Relaxed structures from a DFT study of interstitial H in amorphous In-Sn-Zn oxide (In:Sn:Zn = 1:1:1)

They can include metastable forms and reference structures, such as a clean host or a free molecule. Learned potentials proposed many of the starting structures, and made any amorphous part.

A periodic cell (HIn20O90Sn20Zn20, charge +1), relaxed in r2SCAN:
151
Lattice="12.3574 0 0 0 12.3574 0 0 0 12.3574" pbc="T T T"
O 9.607 5.646 0.095
O 0.136 7.563 0.092
Zn 6.515 9.167 0.115
O 11.664 1.099 0.224
In 10.349 7.742 0.177
O 11.815 4.078 0.361
O 10.745 9.839 0.362
In 0.902 5.684 0.658
O 1.844 10.043 0.683
O 8.338 8.862 0.9
O 4.177 0.213 1.033
Zn 6.014 0.571 1.121
Sn 9.207 10.879 1.17
O 7.129 2.113 1.278
O 2.514 7.092 1.359
Zn 12.343 9.908 1.395
O 7.118 11.234 1.364
O 6.737 6.536 1.476
Sn 4.627 6.752 1.467
O 4.97 8.853 1.486
O 1.215 2.061 1.635
In 3.703 10.615 1.557
Zn 6.404 4.088 1.711
O 4.457 4.608 1.662
O 9.72 0.34 2.044
Zn 2.834 1.162 2.192
Sn 11.73 1.12 2.251
O 10.445 2.765 2.312
In 10.559 4.867 2.264
O 9.954 7.127 2.286
O 0.135 5.768 2.54
O 12.175 11.546 2.486
Sn 8.605 1.936 2.643
O 8.207 4.157 2.594
Sn 8.015 7.637 2.557
O 0.139 8.761 3.023
O 2.594 11.725 3.058
O 9.084 10.347 3.183
H 8.055 4.86 3.282
Zn 3.667 4.131 3.361
In 1.591 7.144 3.446
O 5.064 10.836 3.419
Sn 7.079 10.927 3.389
O 4.709 6.793 3.467
O 7.219 0.61 3.621
O 6.948 8.887 3.654
Zn 11.137 7.499 3.827
O 3.246 2.194 3.92
In 4.857 8.769 3.943
In 1.042 10.559 3.882
O 2.675 8.967 4.046
O 7.918 6.284 4.089
O 12.174 1.536 4.17
O 5.521 3.955 4.174
O 2.497 5.363 4.322
O 10.507 5.206 4.39
Zn 3.845 11.95 4.514
O 9.043 2.208 4.645
Zn 5.973 5.747 4.587
Zn 9.245 4.011 5.087
O 0.276 7.052 5.249
In 9.784 10.36 5.152
In 1.512 1.961 5.253
O 9.847 8.231 5.366
O 11.905 10.349 5.419
O 7.485 10.892 5.449
Zn 10.787 1.501 5.493
In 4.825 2.644 5.603
In 7.756 0.781 5.675
Zn 11.939 5.253 5.672
O 2.028 11.83 5.728
Sn 8.431 6.862 6.015
O 6.42 7.011 6.03
Zn 2.79 8.973 5.983
O 4.789 9.402 6.024
O 4.997 12.343 6.004
O 9.682 12.283 5.962
O 0.981 3.901 6.146
Sn 2.542 5.349 6.325
O 3.505 7.139 6.349
O 8.248 4.893 6.432
Zn 12.019 8.47 6.414
O 3.074 1.978 6.642
O 6.619 2.201 6.648
O 12.353 1.125 6.846
Sn 6.081 10.746 6.919
O 4.194 4.324 6.964
Sn 0.465 11.413 6.999
O 1.383 9.451 7.128
O 10.049 2.425 7.362
Sn 5.144 7.747 7.38
In 3.358 0.111 7.521
O 11.136 5.043 7.485
Zn 10.097 0.192 7.848
O 9.028 7.203 7.925
In 12.006 3.07 7.955
O 1.693 6.055 8.03
O 6.598 9.083 8.002
O 11.168 10.897 7.961
O 7.272 12.047 7.985
In 8.627 3.773 8.118
Zn 3.188 2.967 8.411
O 11.841 8.04 8.354
O 4.725 11.156 8.37
In 6.164 1.439 8.583
Zn 5.367 4.667 8.632
O 1.644 11.899 8.577
In 1.681 8.12 8.74
O 5.758 6.518 8.83
O 3.819 8.582 8.751
Sn 10.73 6.423 8.908
O 1.392 3.312 8.992
O 4.163 1.425 9.055
O 6.83 3.393 9.177
O 9.261 0.676 9.446
In 7.98 8.233 9.44
O 8.967 10.064 9.531
O 9.38 4.974 9.662
O 3.723 4.463 9.758
Sn 1.709 5.083 9.842
In 11.073 9.738 9.753
Sn 4.495 10.075 10.004
Sn 7.857 11.596 10.07
O 11.989 5.4 10.226
O 11.579 2.571 10.374
O 10.111 7.819 10.399
O 1.058 9.556 10.361
O 6.654 0.751 10.536
O 2.021 6.951 10.51
Zn 5.034 7.18 10.502
Sn 1.343 11.628 10.543
O 11.7 11.701 10.546
O 6.343 10.307 10.789
O 3.338 11.438 10.855
Sn 10.385 0.932 11.076
Zn 3.892 0.953 11.118
O 6.948 7.61 11.114
O 1.852 1.129 11.191
Sn 10.463 4.227 11.201
In 7.117 2.607 11.414
O 3.942 8.777 11.406
O 9.228 2.631 11.56
O 4.962 2.301 11.849
O 1.939 4.216 11.81
In 4.282 4.196 11.843
O 9.001 11.916 11.786
O 4.353 6.238 11.943
Sn 1.986 8.365 11.96
Sn 0.706 2.503 12.057
O 6.575 4.463 12.062
Zn 7.636 6.036 12.055

A periodic cell (HIn20O90Sn20Zn20, charge +1), relaxed in HSE06:
151
Lattice="12.3574 0 0 0 12.3574 0 0 0 12.3574" pbc="T T T"
O 9.621 5.66 0.082
O 0.146 7.562 0.088
Zn 6.529 9.165 0.11
O 11.652 1.097 0.231
In 10.365 7.747 0.186
O 11.816 4.086 0.368
O 10.736 9.833 0.414
In 0.908 5.691 0.64
O 1.863 10.023 0.694
O 8.34 8.856 0.92
O 4.186 0.201 1.052
Zn 6.024 0.554 1.148
Sn 9.202 10.879 1.182
O 7.141 2.102 1.27
O 2.522 7.088 1.347
Zn 0.001 9.947 1.399
O 7.131 11.221 1.377
O 6.74 6.538 1.471
Sn 4.63 6.76 1.461
O 4.964 8.851 1.47
O 1.204 2.043 1.62
In 3.706 10.61 1.563
Zn 6.414 4.098 1.677
O 4.466 4.619 1.661
O 9.724 0.336 2.046
Zn 2.825 1.15 2.207
Sn 11.727 1.125 2.248
O 10.43 2.76 2.294
In 10.605 4.854 2.274
O 9.952 7.12 2.291
O 0.161 5.772 2.52
O 12.196 11.57 2.511
Sn 8.606 1.926 2.632
O 8.181 4.143 2.605
Sn 8.016 7.62 2.557
O 0.153 8.78 3.024
O 2.601 11.701 3.062
O 9.082 10.369 3.2
H 8.049 4.866 3.267
Zn 3.662 4.161 3.368
In 1.58 7.156 3.438
O 5.075 10.811 3.417
Sn 7.083 10.908 3.394
O 4.725 6.803 3.452
O 7.221 0.59 3.6
O 6.952 8.876 3.639
Zn 11.126 7.547 3.82
O 3.212 2.223 3.918
In 4.862 8.763 3.947
In 1.043 10.557 3.898
O 7.925 6.285 4.1
O 2.68 8.952 4.062
O 12.166 1.572 4.156
O 5.477 3.973 4.226
O 2.492 5.401 4.346
O 10.517 5.147 4.37
Zn 3.839 11.893 4.527
O 9.029 2.197 4.629
Zn 5.975 5.76 4.592
Zn 9.193 4.016 5.05
In 1.496 1.983 5.238
O 0.237 7.073 5.225
In 9.775 10.368 5.162
O 9.808 8.244 5.369
O 11.891 10.347 5.427
Zn 10.775 1.488 5.475
O 7.465 10.898 5.453
In 7.741 0.774 5.643
In 4.785 2.644 5.612
Zn 11.926 5.274 5.664
O 2.012 11.787 5.718
Sn 8.426 6.87 6.028
Zn 2.804 8.951 5.997
O 4.807 9.382 6.027
O 4.973 12.295 6.016
O 9.658 12.284 5.971
O 0.98 3.915 6.141
O 6.432 7.009 6.051
Sn 2.543 5.355 6.339
O 8.275 4.906 6.443
O 3.525 7.123 6.374
Zn 12.034 8.476 6.43
O 3.047 1.942 6.623
O 6.571 2.146 6.613
O 12.339 1.114 6.827
Sn 6.076 10.74 6.931
O 4.146 4.292 6.989
Sn 0.469 11.408 6.991
O 1.388 9.439 7.136
O 10.066 2.448 7.383
Sn 5.153 7.75 7.392
In 3.364 0.097 7.517
O 11.151 5.072 7.494
Zn 10.13 0.222 7.846
In 12.017 3.101 7.908
O 9.037 7.203 7.935
O 1.7 6.062 8.037
O 6.605 9.078 8.004
O 11.189 10.911 7.969
O 7.253 12.03 8.011
In 8.658 3.804 8.128
Zn 3.162 2.95 8.406
O 11.848 8.044 8.369
O 4.709 11.132 8.367
In 6.178 1.44 8.572
Zn 5.353 4.658 8.642
O 1.643 11.906 8.559
O 5.733 6.507 8.825
In 1.69 8.125 8.756
O 3.829 8.586 8.758
Sn 10.743 6.434 8.925
O 4.177 1.424 9.024
O 1.37 3.33 8.977
O 6.849 3.388 9.133
In 7.998 8.248 9.435
O 9.286 0.651 9.457
O 8.97 10.069 9.544
O 9.409 4.98 9.668
In 11.074 9.748 9.741
O 3.705 4.451 9.771
Sn 1.706 5.084 9.843
Sn 4.492 10.082 10.01
Sn 7.863 11.602 10.071
O 11.995 5.401 10.23
O 11.587 2.572 10.417
O 10.135 7.839 10.406
O 1.077 9.563 10.364
O 6.679 0.769 10.519
O 2.017 6.948 10.516
Zn 5.036 7.189 10.499
Sn 1.343 11.634 10.515
O 11.71 11.689 10.564
O 6.336 10.324 10.787
O 3.328 11.445 10.835
Sn 10.384 0.931 11.087
Zn 3.879 0.968 11.099
O 6.963 7.618 11.091
O 1.832 1.127 11.183
Sn 10.472 4.227 11.21
In 7.118 2.602 11.413
O 3.933 8.78 11.394
O 9.227 2.637 11.533
O 4.956 2.314 11.83
O 1.923 4.212 11.805
In 4.277 4.201 11.846
O 9.006 11.909 11.792
O 4.381 6.234 11.947
O 6.585 4.458 12.039
Zn 7.643 6.039 12.045
Sn 1.99 8.366 11.96
Sn 0.692 2.498 12.055

A periodic cell (HIn20O90Sn20Zn20, charge +1), relaxed in r2SCAN:
151
Lattice="12.3574 0 0 0 12.3574 0 0 0 12.3574" pbc="T T T"
O 9.608 5.58 0.064
O 0.123 7.572 0.097
In 10.315 7.719 0.144
Zn 6.47 9.177 0.086
O 11.674 1.052 0.186
O 11.82 4.032 0.308
O 10.702 9.806 0.35
In 0.854 5.662 0.627
O 1.828 9.958 0.733
O 8.274 8.876 0.87
O 4.158 0.146 1.006
Zn 5.969 0.589 1.045
O 7.156 2.052 1.178
Sn 9.168 10.865 1.15
O 6.744 6.471 1.444
O 2.5 7.028 1.357
Zn 12.298 9.774 1.38
O 7.087 11.248 1.365
Sn 4.626 6.704 1.482
O 4.955 8.796 1.469
O 1.218 2.004 1.602
Zn 6.607 4.216 1.627
In 3.696 10.564 1.55
O 4.601 4.554 1.726
O 9.705 0.317 2.028
Zn 2.833 1.095 2.129
Sn 11.739 1.056 2.221
In 10.456 4.815 2.182
O 9.861 7.114 2.186
O 10.519 2.719 2.286
O 12.1 11.45 2.436
O 0.028 5.764 2.492
Sn 7.957 7.651 2.519
Sn 8.621 1.951 2.589
O 8.239 4.013 2.649
O 2.521 11.671 3.013
O 0.038 8.635 3.091
O 9.047 10.332 3.163
Zn 3.711 4.141 3.41
In 1.542 7.101 3.402
O 5.022 10.801 3.395
Sn 7.043 10.957 3.384
O 4.733 6.759 3.475
O 7.163 0.664 3.636
O 6.912 8.907 3.632
O 3.293 2.13 3.802
Zn 11.027 7.316 3.755
In 0.988 10.493 3.815
In 4.834 8.735 3.953
O 2.636 8.95 4.009
O 12.241 1.445 4.138
O 7.896 6.374 4.108
O 2.445 5.34 4.226
O 10.429 5.365 4.321
Zn 3.723 11.746 4.517
O 9.096 2.292 4.617
Zn 8.747 4.274 4.563
Zn 6.028 5.764 4.587
O 5.234 4.051 4.694
In 9.836 10.347 5.084
In 1.536 2.039 5.206
In 4.935 2.097 5.276
Zn 10.813 1.615 5.431
O 9.949 8.208 5.395
O 11.938 10.318 5.387
O 7.504 10.912 5.428
O 0.533 6.832 5.476
In 7.918 0.801 5.635
Zn 11.716 5.126 5.668
O 2.111 11.725 5.771
O 4.955 12.336 5.907
O 9.796 12.277 5.88
Sn 8.423 6.906 6.022
Zn 2.752 9.084 5.968
O 4.769 9.451 5.997
O 0.878 3.907 6.113
O 6.399 7.055 6.056
H 4.501 4.42 6.201
Sn 2.214 5.594 6.21
O 8.246 4.917 6.315
O 3.422 7.239 6.301
Zn 12.021 8.387 6.368
O 3.164 2.037 6.523
O 6.636 2.123 6.542
O 0.105 1.125 6.789
Sn 6.091 10.764 6.89
O 3.979 4.635 7.022
Sn 0.468 11.396 6.967
O 1.316 9.426 7.129
O 10.117 2.322 7.367
Sn 5.069 7.756 7.363
In 3.328 0.174 7.509
O 11.026 4.957 7.521
Zn 10.112 0.21 7.802
O 8.999 7.183 7.933
O 11.162 10.911 7.929
O 7.295 12.038 7.948
In 12.059 2.993 7.973
In 8.775 3.83 7.963
O 6.527 9.102 8.009
O 1.629 6.078 8.083
Zn 3.265 3.081 8.256
O 11.797 8.027 8.346
O 4.724 11.215 8.323
In 6.211 1.473 8.504
O 1.637 11.891 8.558
O 3.757 8.637 8.702
Zn 5.489 4.701 8.813
O 5.717 6.577 8.849
In 1.642 8.123 8.751
O 1.47 3.31 8.941
Sn 10.718 6.407 8.925
O 4.19 1.507 8.968
O 6.932 3.405 9.066
O 9.27 0.632 9.423
In 7.919 8.225 9.413
O 8.939 10.034 9.487
O 9.358 4.965 9.656
In 11.035 9.724 9.703
O 3.782 4.45 9.778
Sn 1.754 5.058 9.845
Sn 4.491 10.089 9.944
Sn 7.848 11.585 10.026
O 12.002 5.375 10.215
O 11.6 2.527 10.316
O 10.084 7.801 10.391
O 1.069 9.534 10.369
O 6.645 0.754 10.455
O 2.037 6.928 10.523
Zn 5.001 7.188 10.541
Sn 1.334 11.607 10.513
O 11.692 11.652 10.526
O 6.327 10.308 10.757
O 3.336 11.44 10.81
Sn 10.388 0.886 11.049
Zn 3.881 0.977 10.981
O 1.847 1.115 11.138
Sn 10.474 4.179 11.147
O 6.932 7.6 11.108
In 7.147 2.565 11.381
O 3.953 8.779 11.368
O 9.257 2.59 11.537
O 4.963 2.25 11.826
O 1.956 4.19 11.81
O 8.979 11.888 11.757
In 4.298 4.145 11.889
Sn 0.712 2.47 12.037
O 6.598 4.447 11.96
Zn 7.664 6.026 11.977
O 4.343 6.189 11.965
Sn 1.999 8.334 11.954

A periodic cell (HIn20O90Sn20Zn20, charge +1), relaxed in HSE06:
151
Lattice="12.3574 0 0 0 12.3574 0 0 0 12.3574" pbc="T T T"
O 9.625 5.578 0.057
O 0.132 7.568 0.088
Zn 6.478 9.168 0.076
O 11.666 1.05 0.184
In 10.332 7.722 0.15
O 11.827 4.032 0.3
O 10.689 9.797 0.406
In 0.858 5.665 0.608
O 1.843 9.934 0.754
O 8.264 8.877 0.89
O 4.166 0.133 1.036
Zn 5.978 0.563 1.086
O 7.165 2.033 1.179
Sn 9.159 10.865 1.162
O 2.505 7.019 1.347
O 6.742 6.474 1.438
Zn 12.307 9.807 1.392
O 7.097 11.236 1.383
Sn 4.626 6.71 1.48
O 4.943 8.793 1.459
O 1.211 1.984 1.579
Zn 6.611 4.23 1.622
In 3.695 10.559 1.566
O 4.6 4.568 1.726
O 9.713 0.317 2.021
Zn 2.823 1.084 2.145
Sn 11.74 1.06 2.212
In 10.483 4.806 2.173
O 9.848 7.112 2.178
O 10.512 2.716 2.263
O 0.04 5.77 2.466
Sn 7.949 7.636 2.517
O 12.125 11.47 2.465
Sn 8.628 1.946 2.58
O 8.233 3.993 2.65
O 2.528 11.653 3.028
O 0.048 8.636 3.103
O 9.046 10.358 3.182
Zn 3.713 4.16 3.418
In 1.542 7.106 3.389
O 5.033 10.781 3.399
Sn 7.047 10.94 3.393
O 4.754 6.769 3.465
O 7.18 0.641 3.61
O 6.915 8.9 3.621
Zn 11.017 7.321 3.739
O 3.274 2.148 3.814
In 0.998 10.482 3.83
In 4.838 8.731 3.959
O 2.639 8.939 4.023
O 12.241 1.491 4.115
O 7.896 6.383 4.119
O 2.448 5.373 4.237
O 10.449 5.353 4.291
Zn 3.73 11.716 4.528
O 9.099 2.276 4.601
Zn 8.768 4.274 4.551
Zn 6.022 5.768 4.606
O 5.216 4.05 4.721
In 9.843 10.348 5.085
In 1.519 2.079 5.193
In 4.895 2.104 5.302
Zn 10.811 1.586 5.416
O 9.928 8.213 5.401
O 11.936 10.322 5.392
O 7.479 10.921 5.434
O 0.537 6.839 5.484
In 7.905 0.798 5.596
Zn 11.712 5.158 5.674
O 2.121 11.652 5.786
O 4.942 12.335 5.912
O 9.769 12.27 5.886
Sn 8.421 6.909 6.03
Zn 2.759 9.088 5.985
O 4.785 9.446 5.997
O 0.877 3.925 6.108
O 6.41 7.046 6.083
H 4.459 4.416 6.191
Sn 2.209 5.619 6.215
O 8.292 4.926 6.311
O 3.435 7.24 6.32
Zn 12.03 8.386 6.389
O 3.126 2.007 6.518
O 6.618 2.082 6.518
O 0.094 1.113 6.763
Sn 6.086 10.768 6.899
O 3.931 4.616 7.007
Sn 0.473 11.39 6.963
O 1.31 9.415 7.148
O 10.128 2.347 7.385
Sn 5.074 7.768 7.369
In 3.329 0.16 7.502
O 11.041 4.984 7.53
Zn 10.127 0.225 7.798
In 12.059 3.015 7.946
O 9 7.181 7.94
O 11.178 10.921 7.932
In 8.787 3.851 7.968
O 6.532 9.103 8.002
O 7.271 12.027 7.977
O 1.639 6.091 8.09
Zn 3.236 3.068 8.251
O 4.704 11.194 8.313
O 11.795 8.028 8.367
In 6.228 1.484 8.498
O 1.629 11.908 8.544
O 3.765 8.644 8.71
Zn 5.473 4.704 8.812
O 5.686 6.577 8.842
In 1.65 8.126 8.767
O 4.207 1.506 8.934
O 1.445 3.329 8.931
Sn 10.723 6.414 8.943
O 6.935 3.418 9.015
O 9.291 0.602 9.431
In 7.924 8.236 9.401
O 8.933 10.036 9.498
O 9.381 4.961 9.657
In 11.024 9.731 9.684
O 3.766 4.442 9.779
Sn 1.75 5.063 9.843
Sn 4.482 10.098 9.948
Sn 7.847 11.589 10.029
O 12.002 5.373 10.215
O 11.602 2.523 10.338
O 6.672 0.776 10.442
O 10.098 7.814 10.402
O 1.098 9.542 10.375
O 2.035 6.925 10.532
Zn 4.994 7.2 10.538
Sn 1.331 11.611 10.487
O 11.697 11.631 10.541
O 6.315 10.324 10.75
O 3.326 11.453 10.787
Zn 3.866 0.998 10.952
Sn 10.385 0.878 11.055
O 1.827 1.111 11.125
Sn 10.48 4.171 11.149
O 6.944 7.603 11.085
In 7.146 2.551 11.41
O 3.943 8.785 11.359
O 9.255 2.587 11.509
O 4.949 2.263 11.811
O 1.943 4.188 11.8
O 8.982 11.876 11.76
In 4.298 4.152 11.888
Sn 0.7 2.464 12.028
O 6.61 4.436 11.957
Zn 7.667 6.024 11.966
O 4.37 6.186 11.969
Sn 2.002 8.337 11.956

A periodic cell (HIn20O90Sn20Zn20, charge +1), relaxed in r2SCAN:
151
Lattice="12.3574 0 0 0 12.3574 0 0 0 12.3574" pbc="T T T"
In 10.284 7.715 0.133
Zn 6.531 9.204 0.144
O 0.111 7.649 0.199
O 11.759 1.049 0.256
O 11.782 4.12 0.353
O 10.747 9.801 0.383
In 0.912 5.751 0.505
O 1.858 10.03 0.777
O 8.346 8.758 0.893
O 4.281 0.203 1.175
Sn 9.241 10.848 1.186
O 7.236 2.029 1.313
O 2.502 7.165 1.335
Zn 6.105 0.519 1.42
O 7.165 11.115 1.389
Sn 4.562 6.782 1.5
O 4.989 8.839 1.482
Zn 12.326 9.645 1.467
O 6.687 6.38 1.575
In 3.728 10.613 1.611
O 1.305 2.167 1.694
O 3.893 4.611 1.776
Zn 6.771 4.182 1.914
O 9.809 0.28 2.05
Zn 2.938 1.169 2.232
In 10.709 4.733 2.244
O 10.005 7.02 2.196
Sn 11.84 0.966 2.29
O 10.717 2.634 2.429
H 4.462 4.287 2.523
O 0.584 5.302 2.496
Sn 8.051 7.533 2.522
O 12.228 11.376 2.459
Sn 8.777 1.941 2.627
O 8.593 4.045 2.564
Zn 2.128 3.981 2.954
O 2.62 11.746 3.125
O 0.089 8.541 3.163
O 9.161 10.265 3.199
O 5.121 10.782 3.432
Sn 7.158 10.822 3.429
O 4.661 6.813 3.481
In 1.632 7.076 3.497
O 7.286 0.517 3.552
O 6.98 8.796 3.626
O 3.052 2.389 3.849
O 5.757 4.005 3.759
Zn 10.982 7.405 3.876
In 1.076 10.515 3.913
In 4.889 8.754 3.996
O 8.002 6.327 4.136
O 2.669 8.978 4.06
O 12.229 1.266 4.243
O 2.584 5.335 4.313
O 10.644 5.382 4.286
Zn 8.858 4.352 4.527
Zn 6.01 5.771 4.467
O 9.027 2.322 4.646
Zn 3.887 11.836 4.567
In 9.841 10.382 5.195
In 4.706 2.959 5.291
Zn 10.735 1.609 5.445
In 1.503 1.849 5.351
O 9.929 8.218 5.445
O 11.961 10.297 5.444
O 0.625 6.851 5.522
O 7.552 10.808 5.465
In 7.714 0.852 5.596
Zn 11.841 5.178 5.728
O 2.067 11.796 5.781
O 9.664 12.341 5.907
O 6.383 6.953 6.024
Zn 2.801 9.003 6.015
O 4.813 9.384 6.049
O 5.039 12.211 6.013
O 0.932 3.851 6.141
Sn 8.404 6.924 6.072
O 8.376 4.933 6.306
Sn 2.37 5.477 6.278
O 6.413 2.237 6.424
O 3.473 7.18 6.373
Zn 12.114 8.389 6.402
O 3.195 1.956 6.535
O 0.037 1.092 6.904
O 4.11 4.413 6.854
Sn 6.14 10.732 6.939
Sn 0.499 11.39 7.046
O 1.399 9.444 7.184
O 10.11 2.378 7.38
Sn 5.128 7.731 7.386
In 3.436 0.114 7.51
O 11.132 5.009 7.541
Zn 10.106 0.263 7.796
O 11.149 10.922 7.938
O 7.311 12.123 7.924
In 12.05 3.026 7.971
In 8.732 3.839 7.982
O 9.012 7.194 7.973
O 6.629 9.043 7.987
O 1.712 6.064 8.111
Zn 3.232 3.015 8.257
In 6.193 1.542 8.449
O 11.859 8.038 8.373
O 4.793 11.16 8.415
Zn 5.373 4.666 8.542
O 1.717 11.886 8.605
O 5.735 6.513 8.841
In 1.699 8.108 8.798
O 3.828 8.586 8.781
Sn 10.749 6.424 8.936
O 4.192 1.479 9.005
O 1.454 3.281 8.966
O 6.888 3.46 9.006
O 9.337 0.646 9.466
In 7.962 8.239 9.483
O 8.943 10.075 9.521
O 9.395 4.956 9.626
In 11.047 9.76 9.714
O 3.777 4.456 9.766
Sn 1.763 5.039 9.846
Sn 4.524 10.076 10.03
Sn 7.87 11.644 10.046
O 12.012 5.397 10.264
O 6.664 0.813 10.42
O 11.619 2.554 10.423
O 10.117 7.849 10.379
O 1.129 9.554 10.398
Zn 5.002 7.145 10.518
O 1.99 6.904 10.626
Sn 1.385 11.636 10.567
O 11.739 11.671 10.555
O 6.383 10.31 10.794
O 3.385 11.438 10.922
Zn 3.938 0.977 10.991
Sn 10.43 0.898 11.113
O 6.917 7.581 11.141
O 1.888 1.131 11.235
Sn 10.434 4.21 11.178
O 3.975 8.743 11.41
In 7.121 2.507 11.543
O 9.256 2.59 11.603
O 1.946 4.187 11.797
O 9.005 11.913 11.804
O 4.953 2.255 11.888
In 4.31 4.139 11.882
Zn 7.567 5.981 12.038
O 4.426 6.161 12.005
Sn 2.02 8.414 11.984
Sn 0.72 2.508 12.082
O 6.572 4.362 12.25
O 9.533 5.657 12.325

A periodic cell (HIn20O90Sn20Zn20, charge +1), relaxed in HSE06:
151
Lattice="12.3574 0 0 0 12.3574 0 0 0 12.3574" pbc="T T T"
In 10.281 7.715 0.13
Zn 6.542 9.204 0.134
O 0.112 7.642 0.2
O 11.733 1.044 0.254
O 11.76 4.14 0.364
O 10.728 9.79 0.43
In 0.911 5.753 0.505
O 1.876 10 0.807
O 8.341 8.738 0.905
O 4.305 0.194 1.226
Sn 9.238 10.854 1.2
O 7.243 2.024 1.347
O 2.507 7.157 1.327
O 7.185 11.092 1.411
Zn 6.124 0.498 1.542
Sn 4.561 6.795 1.491
O 4.985 8.838 1.47
Zn 12.333 9.653 1.475
O 6.683 6.368 1.572
In 3.732 10.61 1.619
O 1.28 2.106 1.663
O 3.913 4.624 1.777
Zn 6.794 4.199 1.919
O 9.814 0.278 2.056
Zn 2.925 1.158 2.239
O 9.993 6.997 2.183
Sn 11.856 0.957 2.281
In 10.754 4.708 2.267
O 10.731 2.619 2.425
H 4.491 4.302 2.513
O 0.618 5.297 2.492
Sn 8.046 7.507 2.511
O 12.242 11.38 2.479
Sn 8.803 1.944 2.617
O 8.623 4.038 2.556
Zn 2.186 4.035 2.98
O 2.625 11.725 3.133
O 0.092 8.535 3.174
O 9.165 10.28 3.217
O 5.135 10.753 3.435
Sn 7.167 10.785 3.442
O 7.273 0.481 3.533
O 4.677 6.826 3.463
In 1.63 7.092 3.502
O 6.986 8.773 3.617
O 3.028 2.413 3.845
O 5.738 4.009 3.772
Zn 10.956 7.418 3.858
In 1.08 10.509 3.925
In 4.894 8.746 4.005
O 8.002 6.326 4.138
O 2.668 8.975 4.081
O 12.232 1.282 4.229
O 2.591 5.389 4.337
O 10.666 5.379 4.273
Zn 8.873 4.356 4.516
Zn 6.008 5.781 4.468
O 9.017 2.301 4.624
Zn 3.887 11.791 4.572
In 9.843 10.383 5.201
In 1.491 1.859 5.342
In 4.688 2.958 5.288
Zn 10.729 1.583 5.431
O 9.9 8.222 5.436
O 0.645 6.867 5.537
O 11.959 10.293 5.451
O 7.537 10.809 5.474
In 7.701 0.837 5.558
Zn 11.854 5.217 5.729
O 2.053 11.778 5.777
O 9.64 12.334 5.914
O 6.399 6.944 6.046
Zn 2.812 8.986 6.035
O 5.02 12.175 6.023
O 0.94 3.865 6.13
Sn 8.407 6.923 6.073
O 4.831 9.367 6.051
O 8.423 4.942 6.299
Sn 2.37 5.497 6.293
O 6.383 2.183 6.382
O 3.494 7.173 6.401
Zn 12.138 8.397 6.425
O 3.18 1.933 6.512
O 4.074 4.391 6.849
O 0.024 1.089 6.889
Sn 6.133 10.728 6.954
Sn 0.504 11.39 7.039
O 1.409 9.446 7.203
O 10.122 2.404 7.381
Sn 5.142 7.738 7.397
In 3.438 0.108 7.5
O 11.161 5.044 7.542
Zn 10.133 0.285 7.794
In 12.053 3.062 7.924
O 11.166 10.931 7.935
In 8.737 3.853 7.975
O 9.017 7.196 7.973
O 6.633 9.045 7.989
O 7.282 12.108 7.954
O 1.724 6.074 8.125
Zn 3.2 3.004 8.243
In 6.203 1.553 8.434
O 11.865 8.043 8.389
O 4.763 11.135 8.406
Zn 5.346 4.672 8.528
O 1.711 11.902 8.587
O 5.711 6.509 8.837
In 1.709 8.113 8.819
O 3.841 8.584 8.799
O 6.879 3.475 8.909
Sn 10.755 6.432 8.947
O 4.202 1.483 8.97
O 1.425 3.301 8.951
O 9.355 0.624 9.47
In 7.975 8.249 9.473
O 8.933 10.084 9.533
O 9.424 4.942 9.605
In 11.031 9.772 9.694
O 3.75 4.448 9.771
Sn 1.748 5.041 9.851
Sn 4.512 10.091 10.041
Sn 7.865 11.656 10.047
O 12.008 5.401 10.264
O 6.696 0.851 10.4
O 10.129 7.87 10.375
O 1.157 9.562 10.408
O 11.608 2.563 10.462
Zn 4.985 7.166 10.51
Sn 1.376 11.642 10.536
O 1.988 6.902 10.637
O 11.738 11.654 10.563
O 6.365 10.344 10.794
O 3.366 11.456 10.905
Zn 3.907 1.006 10.956
Sn 10.418 0.9 11.118
O 6.917 7.597 11.113
O 1.852 1.133 11.207
Sn 10.424 4.213 11.183
O 3.96 8.757 11.409
In 7.108 2.474 11.604
O 9.243 2.593 11.591
O 1.913 4.182 11.795
O 9.002 11.911 11.809
O 4.928 2.264 11.876
In 4.314 4.149 11.872
Zn 7.547 5.981 12.011
O 4.456 6.16 12.007
Sn 2.019 8.414 11.99
Sn 0.695 2.5 12.078
O 6.575 4.345 12.247
O 9.513 5.686 12.267
